{"compound": "hexagonal ZrBaSe3", "space_group": "P63/mmc, No. 194", "method": "DFT (PBE)", "density [g/cm3]": 5.304, "mean NN distance [angstrom]": 2.882, "lattice parameter along the a axis [angstrom]": 7.233, "c-axis lattice parameter [angstrom]": 6.432, "average of the 2 shortest interatomic distances from the Se site [angstrom]": 2.698}
{"compound": "Sn3CuAu2", "space_group": "P-3m1, No. 164", "system": "+2% uniaxial strain along [1-100]", "method": "DFT (PBEsol)", "DOS within ~0.4 eV of EF [states/eV per atom]": 0.348, "energy difference ΔE with respect to the unstrained lattice [meV/atom]": 1.720, "tension-positive uniaxial stress [GPa]": 1.354}
{"compound": "Co3MgC2", "space_group": "P6422, No. 181", "method": "DFT (PBE)", "ΔHf [eV/atom]": 0.1}
{"compound": "TaN", "space_group": "P-6m2, No. 187", "system": "on the lattice of WN", "method": "PET-MAD-S 1.6 (machine-learned potential)", "lowest zone-center optical phonon frequency (negative if imaginary) [cm^-1]": 545.1}
{"compound": "Al3Mn2Y", "space_group": "P6/mmm, No. 191", "method": "DFT (LDA)", "net magnetic moment μ [μ_B/atom]": 0.7}
{"compound": "Al2YTiO6", "space_group": "P4/mmm, No. 123", "method": "DFT (PBE)", "density [g/cm3]": 4.810, "mean NN distance [angstrom]": 1.975, "lattice parameter along the a axis [angstrom]": 3.683, "c-axis lattice parameter [angstrom]": 7.296, "average of the 12 shortest interatomic distances from the Ti site [angstrom]": 2.576}
{"compound": "SnTiBa2O6", "space_group": "P4/mmm, No. 123", "method": "DFT (LDA)", "computed electronic band gap [eV]": 2.4}
{"compound": "PtRu3SiGe3", "space_group": "Pm", "method": "DFT (r2SCAN)", "DOS within ~0.2 eV of EF [states/eV per atom]": 0.441}
{"compound": "TaWS2Te2", "space_group": "Cm", "system": "+3% uniaxial strain along [010], other dimensions held", "method": "r2SCAN+D3(BJ)", "mean NN distance [angstrom]": 2.537, "d_min(W–first shell) [angstrom]": 2.421, "longest W bond length in the first coordination shell [angstrom]": 2.747}
{"compound": "ZnMg5O6", "space_group": "C2/m, No. 12", "system": "-1.2% uniaxial strain along [100]", "method": "DFT (PBEsol)", "electron effective mass [m₀]": 0.33}
{"compound": "NbNaS3", "space_group": "R3c, No. 161", "method": "DFT (PBEsol)", "directional harmonic mean hole mass ⟨1/mh*⟩⁻¹ [m₀]": 0.813}
{"compound": "IrTe2", "space_group": "Pnnm, No. 58", "method": "DFT (PBE)", "ΔHf [eV/atom]": -0.2}
{"compound": "W4S3Se5", "space_group": "P3m1, No. 156", "system": "+0.75% uniaxial strain along [0001]", "method": "r2SCAN+rVV10", "cell volume per atom [Å3/atom]": 20}
{"compound": "cubic VSrO3", "space_group": "Pm-3m, No. 221", "system": "at 12 GPa", "method": "DFT (r2SCAN)", "remark": "doubtful", "K0 [GPa]": 226}
{"compound": "rhombohedral AlBiO3", "space_group": "R3c, No. 161", "method": "DFT (PBEsol)", "computed electronic band gap [eV]": 2.8}
{"compound": "rutile TiO2", "space_group": "P42/mnm", "method": "DFT (LDA)", "energy relative to the Pnma phase [meV/atom]": -91.40}